According to DFT (PBEsol), the (100) surface of CsFe2SiAs (space group I4mm) (3.7 Å film) has a net spin moment of 0.78 μB per atom.
At the DFT (PBE) level, LaTiGe2(001) surface (space group Cmcm) (4.1 Å thick) shows a work function φ of 3.09 eV.